Calculated properties

According to TASK on r2SCAN geometries, BP:Be (F-43m, N_Be = 6.7×10²⁰ cm⁻³, 1.56% of B sites) (periodically doped with neutral impurities, r2SCAN cell parameters from before doping, excluding SOC) (remark: the same calculation in HSE06 missed its lab check) has a hole optical effective mass of 0.365 m₀ and a bare plasma frequency ωp of 1.59 eV.
At the HSE06 on r2SCAN geometries level, GaP:Cd (F-43m, N_Cd = 7.7×10²⁰ cm⁻³, 3.12% of Ga sites) (periodically doped with neutral impurities, r2SCAN cell parameters from before doping, excluding SOC) (remark: this method missed its lab check) shows a hole optical effective mass of 0.463 m₀ and a bare plasma frequency ωp of 1.52 eV.
According to r2SCAN on r2SCAN+rVV10 geometries, As_Se-substituted γ-InSe (R3m) at an As fraction of 2% on the Se site, 3.4×10²⁰ cm⁻³ (3D bulk layered phase, charge-neutral ordered dopants, site bonded to 3 In, lower half of its layer along z, undoped r2SCAN+rVV10 cell, 3m dopant site, no spin-orbit) (remark: the same calculation in HSE06 missed its lab check; another form is close in energy, and other methods may prefer it) has a hole optical effective mass of 0.495 m₀ and a bare plasma frequency ωp of 0.972 eV.
According to TASK on r2SCAN geometries, Si3Ge (P-4m2) with In on 0.521% of the Si sites (1.9×10²⁰ cm⁻³) (ordered alloy, periodic array of neutral dopants, site beside 2 Si and 2 Ge, at the undoped r2SCAN lattice, site symmetry mm2, no spin-orbit coupling) (remark: the same calculation in HSE06 missed its lab check; another form is close in energy, and other methods may prefer it; the mass is rough, as the band is strongly mixed) has a hole optical effective mass of 0.311 m₀ and a bare plasma frequency ωp of 0.915 eV.
According to DFT-r2SCAN, GaSb:C (F-43m, N_C = 5.5×10²⁰ cm⁻³, 3.12% of Sb sites) (ordered neutral dopants, r2SCAN+rVV10 lattice parameters of the pristine host, spin-orbit coupling neglected) (remark: the same calculation in HSE06 missed its lab check) has a hole optical effective mass of 0.331 m₀ and a bare plasma frequency ωp of 1.51 eV.
At the HSE06 on r2SCAN geometries level, P-4m2 Si3Ge doped with 1.5×10²¹ cm⁻³ Tl (12.5% of the Ge sites) (ordered alloy, periodically repeated neutral dopants, lattice constants fixed at the undoped r2SCAN values, no SOC) (remark: this method missed its lab check; the band is ill-defined at some k-points; the mass is rough, as the band is strongly mixed) shows a hole optical effective mass of 0.380 m₀ and a bare plasma frequency ωp of 2.34 eV.
At the HSE06 on r2SCAN+rVV10 geometries level, P_Se-substituted γ-InSe (R3m) at an P fraction of 3.12% on the Se site, 5.3×10²⁰ cm⁻³ (3D bulk layered phase, charge-neutral ordered dopants, site bonded to 3 In, lower half of its layer along z, undoped r2SCAN+rVV10 cell, 3m dopant site, no spin-orbit) (remark: this method missed its lab check; another form is close in energy, and other methods may prefer it; the mass is rough, as the band is strongly mixed) shows a hole optical effective mass of 0.522 m₀ and a bare plasma frequency ωp of 1.18 eV.
At the TASK on r2SCAN geometries level, InAlP2 (P-4m2) with 6.25% of the P sites occupied by C (1.4×10²¹ cm⁻³) (ordered alloy, periodically repeated neutral dopants, lattice constants fixed at the undoped r2SCAN values, no SOC) (remark: the same calculation in HSE06 missed its lab check) shows a hole optical effective mass of 0.701 m₀ and a bare plasma frequency ωp of 1.64 eV.